compound; case; theory; remark; result
CH3OH on the (0001) face of ruthenium precovered by 1,3-cyclohexadiene at 1.9 per nm²; 1.59 nm² cell, chd: 1,3-cyclohexadiene; rev-vdW-DF2; this method missed its lab check on clean surfaces; adsorption energy (negative values indicate binding) -0.67 eV
H2 on CO/Ir(111) at a precoverage of 7.8 CO/nm²; cell cross-section 1.03 nm^2; rev-vdW-DF2; this method missed its lab check on clean surfaces; "adsorption energy (negative values indicate binding) -0.05 eV; change in adsorbate binding energy from the clean surface (positive = weakened, negative = strengthened) -0.01 eV"
MoCp2Cl2 adsorbed on Mo(110) precovered with 1.7 (Cp) per nm²; cell cross-section 1.75 nm^2; rev-vdW-DF2; "this method missed its lab check on clean surfaces; an adsorbed state may be short-lived"; adsorption energy (negative values indicate binding) -2.54 eV
H2 on CH2CHCH2/Rh(211) at a precoverage of 2.8 CH2CHCH2/nm²; cell cross-section 1.07 nm^2; r2SCAN+rVV10//rev-vdW-DF2; "the same calculation in rev-vdW-DF2 missed its lab check on clean surfaces; an adsorbed state may be short-lived; it may split as it lands; the slab's lower magnetic state isn't used"; "adsorption energy (negative values indicate binding) -0.49 eV; change in adsorbate binding energy from the clean surface (positive = weakened, negative = strengthened) 0.26 eV"